First-principles data

formula	symmetry	case	functional	remark	result
Ga₇AlP₂Sb₆	Cm	Sn_Ga (site 4 of 7), 1 in 21	r2SCAN	doubtful: the moment doesn't fit the electron count, so bands are partly filled on this k-mesh	net spin moment of the cell 0.750 μB; largest spin moment on one atom 0.101 μB
Ag2CdSiSe2Te2	Fmm2	-	HSE06	-	formation energy -0.36 eV/atom
PoSbBr	P3m1	sheet, 2 layers	TASK	doubtful	electron affinity 6.22 eV
Cd₂SnSiP₄	I4̄	(1 0 0) slab, 14.4 Å film	HISS	-	calculated band gap 1.80 eV
MgTi₄SnC₂ (magnesium titanium tin carbide)	P6̄m2	-	PBEsol	-	density of states within about 0.4 eV of the Fermi level 0.595 states/eV per atom
NbCoGe (niobium cobalt germanide)	Pnma	(0 0 1) slab, 10.6 Å film	vdW-DF3-opt2	doubtful: it includes the strain energy of another functional's geometry	surface energy 2.99 J/m2
Zr5TiPd10	I4mm	-	HSE06	doubtful: it includes the strain energy of another functional's geometry	energy of mixing from Ti3Pd5 and Zr3Pd5 in the P4/mmm structure 5.417 meV/atom
zinc-blende BP	F-43m, cubic	Cu on the B site, 3.7% Cu	r2SCAN	-	lattice constant a 4.556 Å; mean distance from the doped site to its 4 nearest neighbours 2.134 Å; change in volume per atom 1.602 %
HfZr2Ga2	P4/mbm	Al substituting for Ga, 1 in 12	r2SCAN	-	density of states within about 0.4 eV of the Fermi level 0.969 states/eV per atom
Mg₇PTe₈	P1	middle pair	CHGNet 0.3.0+D3(BJ) (machine-learned potential)	doubtful: a label or description may not fit the structure that was computed	interaction energy of the pair (negative for attraction) -0.012 eV
perovskite SrSnO₃	Pnma	Al_Sn, 1 in 8	r2SCAN	-	net spin moment of the cell 0.999 μB; largest spin moment on one atom 0.148 μB
BaLa₂O₂ (barium lanthanum oxide)	I4/mmm	(1 0 1) slab, 12.2 Å film	AM05	doubtful: it includes the strain energy of another functional's geometry	surface energy 0.68 J/m2
Ge₃Si	P2₁/m	-	HSE06	-	volume 22.1 Å³/atom
Hf-Co-Sn compound Hf₂CoSn	P2₁/m	(1 0 0) slab, 5.4 Å film	HSEsol	doubtful: it includes the strain energy of another functional's geometry	surface energy 1.54 J/m2
CuAuInAlTe₄	I4̄	-	HSE06	-	volume 30.3 Å³/atom
AgGaSTe	I2₁2₁2₁	Bi_Te, 1 in 8	LDA	doubtful: it includes the strain energy of another functional's geometry	substitution energy 1.20 eV